{"compound": "TiW", "space_group": "No. 65", "system": "(010) surface, 9.0 Å slab", "method": "r2SCAN+rVV10", "remark": "doubtful: it includes the strain energy of another functional's geometry", "surface energy [J/m²]": 2.9}
{"compound": "tetragonal CsO2", "system": "(001) surface, 10.7 Å slab", "method": "GGA-PBEsol", "surface energy [J/m²]": 0.1}
{"compound": "HfSiC2", "space_group": "No. 160", "system": "(11-20) surface, 9.8 Å slab", "method": "GGA-PBEsol", "surface energy [J/m²]": 1.5}
{"compound": "α-quartz GeO2", "system": "(0001) surface, 9.6 Å slab", "method": "rigid-ion Morse (force field)", "surface energy [J/m²]": 1.2}
{"compound": "Zn3SSeTe", "space_group": "No. 156", "system": "(11-20) surface, 4.0 Å slab", "method": "PBE+D3(BJ)", "remark": "doubtful: it includes the strain energy of another functional's geometry", "surface energy [J/m²]": 0.4}
{"compound": "MgZnO2", "space_group": "Pmn21", "system": "(100) surface, 6.6 Å film", "method": "CHGNet 0.3.0+D3(BJ) (machine-learned potential)", "surface energy [J/m²]": 1.3}
{"compound": "W2Mo5", "space_group": "C2/m", "system": "(001) surface, 10.3 Å film", "method": "EAM (force field)", "surface energy [J/m²]": 2.8}
{"compound": "SnGeO4", "space_group": "No. 65", "system": "(010) surface, 13.1 Å slab", "method": "SevenNet-0 (machine-learned potential)", "surface energy [J/m²]": 0.9}
{"compound": "TiTaSi4", "space_group": "No. 38", "system": "(010) surface, 3.5 Å slab", "method": "r2SCAN+SOC", "remark": "doubtful: it includes the strain energy of another functional's geometry", "surface energy [J/m²]": 2.1}
{"compound": "SrAg2", "space_group": "No. 74", "system": "(110) surface, 10.3 Å slab", "method": "PET-OMAD-S (machine-learned potential)", "surface energy [J/m²]": 0.8}
{"compound": "L12 MnNi3", "system": "(111) surface, 6.1 Å slab", "method": "GGA-PBEsol", "surface energy [J/m²]": 2.4}
{"compound": "SrSi2", "space_group": "No. 166", "system": "(11-20) surface, 5.8 Å slab", "method": "PW91", "remark": "doubtful: it includes the strain energy of another functional's geometry", "surface energy [J/m²]": 0.8}